Computed values

DFT-r2SCAN run on PbTiTeO6 (P-31c) finished: mean Bader charge (Pb) = 1.57 e, mean Bader charge (Ti) = 2.35 e, mean Bader charge (Te) = 3.42 e, mean Bader charge (O) = -1.22 e